1. SrGaSb (1 1 0) (Pnma), t_film = 8.3 Å: PBEsol E_vac − E_F 3.47 eV
2. MnNiCd₆ (P4/mmm): PBEsol average volume per atom 17.8 Å^3/atom
3. Ga₂AlAsSb₂ (Pm), substitutional silicon on the gallium site (site 3 of 4), 1-in-8 replacement: OFR2 (remark: doubtful: it includes the strain energy of another functional's geometry) ΔE_sub 1.30 eV
4. BaSr₂CrF₈ (1 1 0) (P1̄), t_film = 3.5 Å: r²SCAN+rVV10 VBM depth below vacuum 5.04 eV